Within PET-OMat-S (machine-learned potential), TaRuN$_{2}$ in P6$_{3}$/mmc is found to have an isotropic shear modulus μ (Hill approximation) of 167.0 GPa, a Hill-averaged Young's modulus of 428.5 GPa, a stiffness matrix element C11 of 496.1 GPa, a stiffness matrix element C12 of 254.5 GPa, a stiffness matrix element C13 of 180.2 GPa and a stiffness matrix element C33 of 764.1 GPa.